Computed values

SiO2 film on the Si(001) substrate in model 2, O atom (bonded to 2 Si at 1.62 Å with an angle of 132°; 3.2 Å from the defect's centre; 4.8 Å into the amorphous SiO2 from the interface) at interstitial H (charge -1; 3.8 Å into the amorphous SiO2 from the interface) in a stack / HSE (remark: one small model of the interface) / ground-state IAO charge of O: -0.92 e